LaSc3As2P2 (space group Cmmm) (1/1 SL) was studied in MACE-MPA-0 (machine-learned potential), where its energy of formation equals -1.41 eV/atom.

Within LDA, Ag2SnP2 (space group P-3m1) (remark: doubtful: it includes the strain energy of another functional's geometry) is found to have an energy of formation of 0.13 eV/atom.

Within mBEEF, TaWN (space group P4/nmm) (remark: doubtful: it includes the strain energy of another functional's geometry) is found to have an energy of formation of -0.69 eV/atom.

Within r²SCAN, Hf2Sn (space group I4/mmm) is found to have an energy of formation of -0.33 eV/atom.

Within GGA-PBEsol, Mg4RhNiAuAg (space group R-3m) (2 + 2 superlattice) is found to have an energy of formation of -0.33 eV/atom.

Within LDA, Mg4ZnSiAl4 (space group Pmmm) (1/1 SL) (remark: doubtful: it includes the strain energy of another functional's geometry) is found to have an energy of formation of 0.10 eV/atom.

Within LDA, MgCu2SnSe4 (space group P-42m) is found to have an energy of formation of -0.49 eV/atom.

HfZrW2Si2 (space group Fmm2) was studied in HSE06, where its energy of formation equals -0.44 eV/atom.

Within PET-MAD-S 1.6 (machine-learned potential), RhAuCd4 (space group P4/mmm) is found to have an energy of formation of -0.09 eV/atom.

Within SevenNet-0 (machine-learned potential), Zr3Ru2Ir (space group P4/mmm) is found to have an energy of formation of -0.68 eV/atom.

MoTe2F (space group R-3m) was studied in GGA-PBEsol (remark: doubtful: the cell's symmetry or starting geometry may have kept it from a lower structure), where its energy of formation equals -0.44 eV/atom.

SrCaAg2P2 (space group P-3m1) was studied in r²SCAN, where its energy of formation equals -0.87 eV/atom.